DFT results

| formula | symmetry | theory | result |
|---|---|---|---|
| Li3NbO4 | Cmcm | r²SCAN | high-frequency dielectric constant ε_∞ 2.94; lowest zone-centre optical mode frequency 83 cm^-1; ω_max(Γ) with LO–TO splitting 868 cm^-1 |
| FrMgF3 | Pm-3m | r²SCAN | high-frequency dielectric constant ε_∞ 2.51; lowest zone-centre optical mode frequency 146 cm^-1; ω_max(Γ) with LO–TO splitting 414 cm^-1 |
| Mo2O6·H2O | R3 | r²SCAN | high-frequency dielectric constant ε_∞ 4.15 |
| KHoTi2O6 | Pmc21 | r²SCAN | high-frequency dielectric constant ε_∞ 5.33; lowest zone-centre optical mode frequency 95 cm^-1; ω_max(Γ) with LO–TO splitting 839 cm^-1; mean polar phonon frequency 151 cm^-1 |
| BiGeSbSe4 | R3m | r²SCAN | high-frequency dielectric constant ε_∞ 22.20 |
| BiTaO4 | C2/c | PBEsol | high-frequency dielectric constant ε_∞ 6.37; lowest zone-centre optical mode frequency 77 cm^-1; ω_max(Γ) with LO–TO splitting 763 cm^-1; mean polar phonon frequency 127 cm^-1 |
| BiAsTe2Se | R3m | r²SCAN | high-frequency dielectric constant ε_∞ 29.66 |
| BaReH9 | P63/mmc | r²SCAN | high-frequency dielectric constant ε_∞ 3.56; lowest zone-centre optical mode frequency 60 cm^-1; ω_max(Γ) with LO–TO splitting 2130 cm^-1 |